Simulation summary

| crystal | space group | system | method | remark | result |
|---|---|---|---|---|---|
| Mn2AuInTe2O12 | P-1 | - | r2SCAN+U | - | elastic shear modulus 37 GPa; Young modulus 96 GPa |
| cubic Al₄Sb₃As | P4̄3m | - | DD-r2SCANH with spin-orbit coupling | - | computed band gap 1.4 eV |
| tetragonal Sr₂CuTeF₃ | P4/nmm | - | r2SCAN | - | E_f -3.0 eV/atom |
| triclinic SnGeO₂F₄ | P1̄ | - | r2SCAN+rVV10 | - | total magnetic moment per atom 0.0 Bohr magnetons per atom |
| tetragonal ZnSn₂Sb | I4̄2d | - | r2SCAN+rVV10 | - | total magnetic moment per atom 0.0 Bohr magnetons per atom |
| orthorhombic TlAuS₂ | Imma | - | HSE06 | - | computed smallest direct gap 0.64 eV; computed band gap in the presence of spin-orbit coupling 0.66 eV; mass per unit volume 8.25 g cm⁻³; energy relative to the most stable decomposition products 111 meV per atom |
| triclinic Mg₃HfBe₂B₂₆ | P1 | - | r2SCAN+rVV10 | - | total magnetic moment per atom 0.0 Bohr magnetons per atom |
| RaBa12O6(O2)7 | I4/mmm | - | r2SCAN | - | total magnetic moment per atom 0.0 Bohr magnetons per atom |
| CuTiVO6 | P21 | - | r2SCAN | - | E_f -2.2 eV/atom |
| Ba6Mg19In4 | P1 | - | r2SCAN | - | E_f -0.2 eV/atom |
| tetragonal PtCd | P4/mmm | (100) slab | r2SCAN | - | E_vac − EF 4.2 eV |
| BaBeO2 | R-3c | - | r2SCAN | - | total magnetic moment per atom 0.0 Bohr magnetons per atom |
| tetragonal Sc₂Ge₂O₇ | P4₁2₁2 | (001) slab | r2SCAN | - | surface formation energy 1.2 J/m^2 |
| FeAlN2 | P3m1 | - | r2SCAN | - | elastic shear modulus 91 GPa; Young modulus 237 GPa |
| tetragonal Ca₂ZnN₂ | I4/mmm | (001) slab | r2SCAN | on (001), with the saddle 0.40 eV below the gas | kinetic barrier to dissociative adsorption of NH₃ gas with the r2SCAN meta-GGA 0.00 eV |
| monoclinic CeThTi₆O₁₆ | Cm | (110) slab | r2SCAN | - | energy of adsorption of H₂O -1.22 eV |